clean (110) facet of Mo, reaction Mo(C6H6)2 → C12H11Mo* + H* (by C-H scission) at a full inhibitor layer of (dimethylamino)trimethylsilane (bound by SiMe3(NMe2) → SiC5H14N* + ½ H2; 2.0 per nm²), less one molecule per cell,, 1.54 nm² of surface per supercell / optB88-vdW//r2SCAN+rVV10 (remark: not checked against measurements) / activation energy E_a referenced to the adsorbed state 0.15 eV
Mn 4-mer on monolayer hexagonal BN, not reacted with the substrate / r2SCAN+rVV10 (remark: this method missed its lab check; the flat form may be barely stable, or a saddle; its magnetic state differs between methods) / energy of the heaped or upright form less the flat-lying form -0.69 eV
quartz (silica) (space group P3221), complex formed by a carbon-for-silicon substitution and the oxygen self-interstitial, charge -1, spin 1/2, about C1 symmetry, nucleus: O with 1 C at 1.32 Å and 1 Si at 1.84 Å, part of the defect, 2.17 Å from the atom with the most spin / r2SCAN on HSE06 geometries (remark: this charge is never the stable one) / ¹⁷O quadrupole coupling constant -9.73 MHz / integrated spin magnetization in the atom's Voronoi volume 0.166 electrons
RhAl (space group Pm-3m), randomly placed F atoms on Rh sites, 2.8 per 100 lattice sites, or 6% of the Rh sites / GGA-PBEsol (remark: many defects may have changed form on relaxing) / N(E_F) 0.20 states/(eV atom)
wurtzite AlN co-doped with Sr (8.33% of cation sites) and Ge (8.33% of cation sites), relaxed lattice parameters and positions (zero stress), one Al40Sr4Ge4N48 SQS, no configurational averaging / GGA-PBEsol (remark: the same calculation in r2SCAN+rVV10 missed its lab check) / ε∞ (E ⊥ c) 4.98 / extraordinary component of the high-frequency dielectric tensor, E ∥ c 5.16
bare α-Al2O3(0001), C atom (in C4H10AlO; bonded to 3 H and Al, and to Al of the surface) of reacted AlMe2(OiPr) (split into C4H10AlO (on Al and O) and CH3 (on Al)), coverage 0.73 per nm² / r2SCAN+rVV10 (remark: other products may be lower) / shortest C-H bond distance 1.09 Å / longest C–H bond length 1.12 Å / length of the C–Al bond 2.11 Å / interatomic distance of the C-Al bond (adsorbate to substrate) 2.25 Å / z − z(top heavy atom of the adsorbate-free surface) 2.3 Å
beta-Si3N4 (space group P63/m), Ge on Si's site next to P on Si's site, charge +1, atom: P with 4 N at 1.64 to 1.66 Å, part of the defect / HSE06 ΔSCF on r2SCAN geometries (remark: such values missed their lab check, which had only other elements) / P 2p core-level binding energy shift relative to substitutional P on the Si site in charge state +1 -0.05 eV
low-density a-InGaZnO4 model with ρ = 5.53 g·cm⁻³, Zn atom (bonded to 4 O; 2.66 Å from the defect) at an O vacancy (charge +2; the missing O was bonded to 1 In and 3 Zn; nearest metals Zn at 2.1 Å, In at 2.2 Å, Zn at 2.7 Å, Zn at 2.8 Å and Ga at 3.3 Å) / r2SCAN meta-GGA (remark: such values missed their lab check; a learned potential made the glass) / ⁶⁷Zn quadrupolar coupling constant C_Q 32.1 MHz / quadrupolar asymmetry parameter η_Q 0.59
2L WS2 (R-type, AbA BcB → AbA CaC sliding), strain: +1% biaxial, stacking order: bottom → top, anions: uppercase / optB86b-vdW (remark: not checked against measurements; sensitive to the choice of valence shells) / binding energy per area between adjacent layers 24.60 meV/Å² / energy barrier to lateral sliding of the layers 15.16 meV per unit cell / area-normalized sliding barrier 1.709 meV/Å² / maximum lateral force per unit area during interlayer sliding 469 MPa
zinc blende silicon carbide, calcium-for-carbon substitution, 1E20 defects/cm3, defect charge +3 e, 1 unpaired e⁻, Ca relaxed away from the ideal site, free-carrier scattering not included / PBEsol (partly with r2SCAN force constants) + T-matrix and Boltzmann transport (remark: the same calculation in r2SCAN missed its lab check on dopants that give free carriers; leaves out scattering by the defect's spin or reorientation; from a small supercell, whose images affect the defect strongly) / average phonon-defect relaxation rate 1/τ at 2 THz, mass mismatch only 0.080 ns⁻¹ / average phonon-defect relaxation rate 1/τ at 3 THz, mass mismatch only 0.47 ns⁻¹ / average phonon-defect relaxation rate 1/τ at 4 THz, mass mismatch only 1.9 ns⁻¹ / average phonon-defect relaxation rate 1/τ at 6 THz, mass mismatch only 20 ns⁻¹ / average phonon-defect relaxation rate 1/τ at 8 THz, mass mismatch only 62 ns⁻¹ / average phonon-defect relaxation rate 1/τ at 12 THz, mass mismatch only 27 ns⁻¹
bond scission in adsorbed N2H4 to give 2 NH2* on Rh(211) / harmonic transition-state theory on RPBE//rev-vdW-DF2 / log10 k_f(200 °C) in s⁻¹ 11.5 / log10 k_f(300 °C) in s⁻¹ 11.9 / log10 k_f(400 °C) in s⁻¹ 12.2 / log10 of the reverse rate constant in s⁻¹ at 300 °C, per site at unit coverages -7.6 / log10 of the reaction probability per gas-surface collision at 300 °C 0.0
amorphous mixed oxide of indium, gallium and zinc in the atomic proportions 3:2:1, In atom (with a share of the trapped electrons; neighbours O at 2.16, 2.21 and 2.46 Å; nearest metal Ga at 3.00 Å; 1.43 Å from the defect) at an O vacancy (charge 0; the missing O was bonded to 3 In and 1 Ga; nearest metals In at 1.4 Å, Ga at 2.1 Å, In at 2.3 Å, In at 2.6 Å and Zn at 3.3 Å) / HSE06 on r2SCAN geometries (remark: such values missed their lab check, which had only other elements; a learned potential made the glass; it may ionize in a larger cell; the sign means little, as η is near 1) / ¹¹⁵In quadrupolar coupling constant C_Q 286 MHz / quadrupolar asymmetry parameter η_Q 0.98
oxygen vacancy in amorphous In–Ga–O (In:Ga = 1:1), structure 2, 180 atoms per cell / HSE06 + transition-state theory with r2SCAN prefactors (remark: a learned potential made the glass; not checked against measurements; corrected for the glass's own relaxation) / trap-limited defect diffusivity at 100 °C as log10(D in cm²/s), E_F at the CBM, trapping in charge state 0 -17.6 / trap-limited defect diffusivity at 200 °C as log10(D in cm²/s), E_F at the CBM, trapping in charge state 0 -14.2 / trap-limited defect diffusivity at 300 °C as log10(D in cm²/s), E_F at the CBM, trapping in charge state 0 -12.0 / trap-limited defect diffusivity at 400 °C as log10(D in cm²/s), E_F at the CBM, trapping in charge state 0 -10.5
polar orthorhombic (Pca21) HfO2 with Ti on 6.25% of the cation sites, (111) film at -2% biaxial strain, one quasi-random Hf30Ti2O64 cell, single domain, axis 1 the long one and 3 along the polarization as counted from fluorite / DFT-LDA (remark: not checked against measurements) / piezoelectric modulus d33,f of a laterally clamped film along the surface normal -1.68 pm/V
ordered Hf0.5Zr0.5O2 (space group Pc), fluorine-for-oxygen substitution, polar orthorhombic, layer-by-layer Hf/Zr ordering on (001), defect charge -1, O site (nearest neighbors: 2 Zr at 2.03–2.16 Å, 1 Hf at 2.13 Å) / r2SCAN meta-GGA / QTAIM charge of a single Hf atom 3.3 Å away from the defect centre 2.64 e / QTAIM charge of a single O atom 3.3 Å away from the defect centre -1.35 e / QTAIM charge of a single Hf atom 4.8 Å away from the defect centre 2.38 e / QTAIM charge of a single Zr atom 4.9 Å away from the defect centre 2.66 e / QTAIM charge of a single Hf atom 5.2 Å away from the defect centre 2.63 e / QTAIM charge of a single Zr atom 5.3 Å away from the defect centre 2.57 e
acetic acid adsorbed on Si0.5Ge0.5(100)-(2×1), with one Cl on each dimer atom, undissociated, 0.82 molecules/nm² / rev-vdW-DF2//r2SCAN+rVV10 (remark: not checked against measurements; one random arrangement of the alloy) / binding energy to the surface (negative if bound) -0.38 eV
Ni3Si (space group Pm-3m), (001) top surface, current along [100], single crystal with fully diffuse surfaces / r2SCAN + a Boltzmann size-effect model (remark: not checked against measurements; its bulk resistivity comes from a calculation that missed its lab check) / 295 K resistivity of a 5 nm-thick film 52.0 μΩ-cm / 295 K resistivity of a 10 nm-thick film 44.4 μΩ-cm / 295 K resistivity of a 20 nm-thick film 40.0 μΩ-cm
PtAl (space group P213), unsupported nanowire of diameter 0.8 nm with its axis along [110], made, modeled as a periodic Al12Pt12 cell of 24 atoms / PBEsol on rescaled r2SCAN geometries / N(E_F) 0.476 states/(eV atom)
Yb-doped layered hexagonal GaN (16.7% of cation sites, layers held flat), relaxed lattice parameters and positions (zero stress), one Ga40Yb8N48 SQS, no configurational averaging / r2SCAN+rVV10 / volume/cation 23.64 Å³ / lattice constant ratio (c/a) 1.377
isolated neutral Ti–Ba diatomic system, lowest state found, referenced to the free atoms / scalar-relativistic r2SCAN (remark: not checked against measurements; r2SCAN's free Ti atom has a configuration that isn't the lowest in CCSD(T)) / interatomic potential energy U(r) at r = 1.6 Å 15.09 eV / interatomic potential energy U(r) at r = 1.8 Å 6.096 eV / interatomic potential energy U(r) at r = 2 Å 2.061 eV / interatomic potential energy U(r) at r = 2.2 Å 0.131 eV / interatomic potential energy U(r) at r = 2.4 Å -0.692 eV / interatomic potential energy U(r) at r = 2.6 Å -1.032 eV
perovskite (BaTiO3)_8 containing 1 substitutional Zr at Ti positions, R3m phase, no external stress, a ≤ b ≤ c in pseudocubic notation / GGA-PBEsol (remark: not checked against measurements) / a-axis lattice constant 4.018 Å / cell parameter along the b axis 4.018 Å / c-axis lattice constant 4.018 Å / V_cell/Z 64.88 Å³ / average cation–anion–cation bond angle between linked octahedra 172.6 deg / largest absolute difference between a cell angle and 90° 0.1 deg
a-Al2O3 between two Mo(110) contacts (6.2 extra O/nm²), added O atom (bonded to 3 Al at 1.75 to 1.91 Å; 3.5 Å into the amorphous Al2O3 from the electrode's outer plane) at interstitial O (3.5 Å into the amorphous Al2O3 from the electrode's outer plane) in a stack / PBEsol ΔSCF on r2SCAN geometries (remark: atoms' shifts narrowly missed their lab check; one small model of the interface; the stack has a lower, rebuilt form; includes a wider rearrangement of the stack; the oxide's binding energies are probably too high) / O 1s XPS peak position in binding energy (E_F = 0, calibrated to one measured peak) 531.77 eV
non-crystalline HfO2 with 6.7 surface OH groups per square nanometer, reaction OH* + FC6H4NH2 → C6H5FN* + H2O, 1.19 nm² of surface per supercell / rev-vdW-DF2//r2SCAN+rVV10 (remark: r2SCAN+rVV10 missed its lab check on barriers; a lower path may exist; one patch of a glass that a learned potential made) / activation energy E_a referenced to the adsorbed state 1.01 eV / ΔE‡ relative to the separated reactants -0.18 eV
Si–Si bond rupture in aqueous medium with HCl as the etching species (silicon represented by the cluster Si(SiH3)(OH)2–SiH3), 3 extra explicit H2O, [preassociated etchant] = 1 M, direct route, no adduct / DLPNO-CCSD(T)/CBS//B3LYP-D4 plus ωB97M-V/SMD solvation (remark: this method missed its lab check; the change with temperature is unreliable) / log10(k_Eyring/s⁻¹) per bond at 80 °C with 1 mol/L pre-associated etchant -5.5
4-layer stack of InSe in AbbA BccB CbbC BccB stacking, site letters run upward through the stack, cations lowercase and anions uppercase / HSE06 on r2SCAN+rVV10 geometries (remark: not checked against measurements) / layer 1 contribution to the CBM (layers counted from the bottom) 19 % / layer 2 contribution to the CBM (layers counted from the bottom) 31 % / layer 3 contribution to the CBM (layers counted from the bottom) 31 % / layer 4 contribution to the CBM (layers counted from the bottom) 19 %
aqueous reaction of water with the SiO2 model cluster SiF3-OSi(OSiH3)3 that breaks the Si–O bond, pure water, 3 explicit water molecules added, via the associative pathway / ωB97M-V/SMD//B3LYP-D4 (remark: this method missed its lab check) / E_el(reactant complex) − E_el(separated reactants) -36.9 kJ mol⁻¹ / electronic energy of the Si–O bond-forming first transition state with respect to the separated reactants -34.3 kJ mol⁻¹ / ΔE_elec of the first intermediate (adduct) vs. separated reactants -64.8 kJ mol⁻¹ / electronic energy of the second transition state (hydrogen transfer) with respect to the isolated reactants -50.4 kJ mol⁻¹ / electronic energy of the addition intermediate Int2 relative to the separated-reactant asymptote -75.9 kJ mol⁻¹ / electronic energy of the third transition state (hydrogen transfer) with respect to the separated reactants -40.2 kJ mol⁻¹
gas-phase ion-pair formation e⁻ + InH2(NHMe) → InH2⁻ + NHMe⁺ (rearranged) + e⁻ / PBE0-D3(BJ)//ωB97X-D3(BJ) (remark: not checked against measurements) / 0 K thermochemical threshold energy 7.60 eV
P63mc phase of GaN incorporating 1.2×10²¹ Si atoms per cm³ in place of 2.78% of its Ga atoms, non-SOC calculation, ordered array of neutral impurities, host at its undoped r2SCAN lattice constants / r2SCAN meta-GGA (remark: the same calculation in HSE06 missed its lab check) / optical effective mass for E ∥ c (pure host, rigid bands, equal electron count) 0.429 mₑ / basal-plane (⊥ c) electron conductivity mass of the pristine host under equivalent rigid-band n-type doping 0.482 mₑ
gaseous O2, name: oxygen / PBE0-D3(BJ)//ωB97X-D3(BJ) (remark: not checked against measurements) / first vertical ionization energy 12.87 eV / VDE of the anion 0.79 eV
gaseous ZnEt(OEt), name: ethoxo(ethyl)zinc / ωB97M-V//ωB97X-D3(BJ) / energy of the relaxed cation relative to the cation at the neutral geometry -0.33 eV
Ir(111) with adsorbed OH and no other surface species or termination layer, undissociated, 0.98 molecules/nm² / r2SCAN+rVV10 / shortest bond from adsorbate O to surface Ir 2.13 Å / largest adsorption-induced change in O-H bond length -0.003 Å
substitution step from [GeF3(OH)(H2O)2] + HF to [GeF4(H2O)2] + H2O in water / ωB97M-V/SMD//B3LYP-D4 with 12 explicit outer waters (remark: not checked against measurements, and ωB97M-V/SMD's mean absolute error on binding constants is 1.8 log units) / logarithm of the equilibrium constant (log_10 K) at 25 °C 6.1 / standard Gibbs free energy of reaction at 25 °C -34.9 kJ mol⁻¹